{"formula": "Co3Fe", "sg": "Pm-3m, no. 221", "case": "(111) slab, 4.0 Å film", "xc": "MEAM (force field)", "surface energy per unit area [J m-2]": 2.09}
{"formula": "orthorhombic W2C", "case": "(001) slab, 10.4 Å film", "xc": "DFT-PBEsol", "surface energy per unit area [J m-2]": 3.75}
{"formula": "CaPd2As2", "sg": "I4/mmm, no. 139", "case": "(100) slab, 8.6 Å film", "xc": "DFT-PBEsol", "surface energy per unit area [J m-2]": 0.92}
{"formula": "Ga3P2Sb", "sg": "P3m1", "case": "(11-20) surface, 8.0 Å film", "xc": "vdW-DF-C09", "remark": "doubtful: it includes the strain energy of another functional's geometry", "surface energy per unit area [J m-2]": 0.73}
{"formula": "BeTe", "sg": "F-43m", "case": "(110) surface, 13.9 Å film", "xc": "DFT-PBE", "remark": "doubtful: it includes the strain energy of another functional's geometry", "surface energy per unit area [J m-2]": 0.41}
{"formula": "Si3CGe2", "sg": "I-4m2", "case": "(100) surface, 5.4 Å film", "xc": "MACE-MPA-0 (machine-learned potential)", "surface energy per unit area [J m-2]": 0.86}
{"formula": "LaPtIn", "sg": "P-62m, no. 189", "case": "(10-10) slab, 6.7 Å film", "xc": "PET-MAD-S 1.6 (machine-learned potential)", "surface energy per unit area [J m-2]": 1.18}
{"formula": "antifluorite Mg2Sn", "sg": "Fm-3m, no. 225", "case": "(110) slab, 14.3 Å film", "xc": "DFT (LDA)", "remark": "doubtful: it includes the strain energy of another functional's geometry", "surface energy per unit area [J m-2]": 0.70}